DFT results

| compound | symmetry | experiment | functional | result |
|---|---|---|---|---|
| CoRuP | Pnma | - | DFT (r2SCAN) | mass per unit volume 9.11 g/cc; E_coh per atom 5.29 eV per atom; density of states at the Fermi level 0.512 per eV per atom |
| SrZnSb₂ | Pnma | - | r²SCAN+rVV10 | mass per unit volume 5.97 g/cc; signed distance to the hull of all other phases (positive above) -13 meV/atom; E_coh per atom 3.00 eV per atom; density of states at the Fermi level 0.05 per eV per atom |
| TlCl | Pm-3m | density = 7004 kg/m³ (303 K), cohesive energy = 121.7 kcal/mol | r²SCAN+rVV10 | mass per unit volume 7.29 g/cc; signed distance to the hull of all other phases (positive above) -217 meV/atom; E_coh per atom 3.05 eV per atom |
| BaCoF₆ | R3̄m | - | r²SCAN+U | mass per unit volume 4.75 g/cc; signed distance to the hull of all other phases (positive above) -88 meV/atom |